First-principles data

Within PBE+D3(BJ), a neutral selenium-site vacancy in 1T-PtSe2 (P-3m1) (27-atom cell, Pt-rich) is found to have a formation energy E_f of 1.76 eV. Within PBEsol+D3(BJ), a neutral tellurium-site vacancy (site 4 of 6) in a sheet of Bi3SbTe6 (20-atom cell) is found to have an ionisation energy of 4.59 eV.